W₂CuAl₅ (space group P4̄m2) by r²SCAN => density ρ 8.16 g/cc, formation energy with respect to competing phases 3 meV per atom, cohesion energy 4.92 eV per atom, density of states at the Fermi level 0.08 per eV per atom
ReIrGeSi₂ (space group Pbcn) by r²SCAN => modulus of rigidity 123 GPa, elastic modulus 312 GPa